Computed values

LaPd2Sb2 [P4/nmm, tetragonal] | r2SCAN | formation enthalpy: -0.97 eV per atom
(100)-oriented BeCd2SeTe2 surface [Imm2, orthorhombic], d_slab = 8.4 Å | HSE06 | theoretical lowest direct bandgap: 2.248 eV
(11-20)-oriented CrFrSe2 surface [R-3m, rhombohedral], d_slab = 3.9 Å | r2SCAN+SOC | WF: 3.31 eV
GaNi2Y2 [Immm, orthorhombic] | mBEEF | near-Fermi-level density of states (DOS, window half-width ≈ 0.2 eV): 0.638 states/eV per atom
Au6CuSn12 [R-3], (0001) surface, 7.6 Å film | PBEsol | WF: 4.27 eV
(100)-oriented AlCuLaSi2 surface [I-4m2, tetragonal], d_slab = 8.1 Å | mBEEF (remark: doubtful: it includes the strain energy of another functional's geometry) | surface energy: 1.04 J m⁻²
TaW2 [P21/m, monoclinic] | r2SCAN | compression modulus: 278 GPa
stannite Cu2MgSe4Sn, V(Sn)^{0} center, simulation box of 32 atoms | PBEsol+D3 (remark: doubtful: the moment doesn't fit the electron count, so bands are partly filled on this k-mesh) | theoretical energy of the lowest unoccupied state relative to the highest occupied state: 0.000 eV
uranium difluoride dioxide [R-3m, rhombohedral], 2D slab, 1 monolayer | rVV10+SOC | CBM depth below vacuum: 7.17 eV
MoN [P3m1], Ir substituting for Mo, 1 in 18 | r2SCAN | lattice parameter along the a axis: 2.863 angstrom | c lattice constant: 2.864 angstrom | average distance from the dopant site to its 6 nearest neighbors: 2.345 angstrom | relative change in volume per atom: 0.920 %
(10-10)-oriented V2W surface [P-3m1, trigonal], d_slab = 11.0 Å | r2SCAN+D3(BJ) | theoretical E_gap: 0.00 eV
CoAl3 [P-3m1], (10-10) surface, 14.6 Å film | PBEsol+DMFT | largest persistent d-electron local moment in the paramagnet: 0.369 μ_B | maximum instantaneous local moment of a d shell: 1.401 μ_B | ratio of the quasiparticle effective mass to the band mass: 1.460
HfNb3V2N6 [P3m1] | HSE12s | near-Fermi-level density of states (DOS, window half-width ≈ 0.4 eV): 0.220 states/eV per atom
indium(II) sulfide [Pnnm, orthorhombic], C(S) center, with 25% carbon | HISS | theoretical largest gap near EF: 1.729 eV | theoretical energy of the lowest unoccupied state relative to the highest occupied state: 1.729 eV; vs experimental value: undoped InS (orthorhombic, Pnnm): band gap = 2.07 eV (4.2 K)
(11-20)-oriented F6RaW surface [R-3m, rhombohedral], d_slab = 7.6 Å | N12 | near-Fermi-level density of states (DOS, window half-width ≈ 0.2 eV): 1.713 states/eV per atom
BiTiZn [I4/mmm, tetragonal] | HSE06 (remark: doubtful: it includes the strain energy of another functional's geometry) | formation enthalpy: -0.24 eV per atom
(001)-oriented B-ditantalum pentoxide surface, d_slab = 10.7 Å | PBEsol | CBM depth below vacuum: 5.25 eV; vs experimental value: Ta2O5 (phase not stated): electron affinity = 3.3 eV
(010)-oriented BaGaSb3Sn surface [P21/m, monoclinic], d_slab = 9.0 Å | PBEsol | surface energy: 0.42 J m⁻²
V4Ru3Co [P4/mmm] | MACE-MPA-0 (machine-learned potential) (remark: without LO-TO splitting) | highest phonon wavenumber at q = 0 (without LO–TO splitting): 266 1/cm
CGe4Si [I-4m2, tetragonal] | r2SCAN | lattice parameter along the a axis: 3.715 angstrom | c lattice constant: 15.97 angstrom
Al2HfV [P4/mmm, tetragonal], Vac(V)^{0} center, 32 atoms per supercell, pure elements as reference | SG4 | E_form: 1.03 eV
ordered WSe1.75S0.25 [Cm, monoclinic] | GFN1-xTB (tight binding) | hole conductivity effective mass (directional harmonic mean): 1.174 m_0
(100)-oriented GeIrSe surface [P21, monoclinic], d_slab = 11.2 Å | rev-vdW-DF2 (remark: doubtful: it includes the strain energy of another functional's geometry) | surface energy: 1.10 J m⁻²
CaIn3Bi2 [C2/c], (001) surface, 4.5 Å film | PBEsol | near-Fermi-level density of states (DOS, window half-width ≈ 0.2 eV): 0.553 states/eV per atom